DFT results

At the LDA on r2SCAN+rVV10 geometries level, a slab model of the orthorhombic Pca21 ZrO₂ (101) surface (free-standing, 12 cation layers) (polar axis c, with 1 × (OH⁻ added on the positive face and H⁺ added on the negative face) per 37 Å² cell) (remark: not checked against measurements) shows a surface energy (mean of both faces, relative to the crystal and free H2O at 0 K) of 1.31 J/m², an energy relative to the bulk monoclinic (P21/c) phase and free H2O at 0 K of 292.0 meV per cation and an energy of the crystal that it was cut from relative to the bulk monoclinic (P21/c) phase of 40.1 meV per cation.

According to RPBE on rescaled PBEsol geometries, the (2 2 1̄) facet of molybdenum disilicide (C11b structure, unreconstructed, vicinal to (110), second lowest-energy edge termination in PBEsol at midway chemical potentials, whose least coordinated atom is Si with 5 neighbours, stoichiometric) (remark: not checked against measurements) has a surface energy of 2.12 J/m².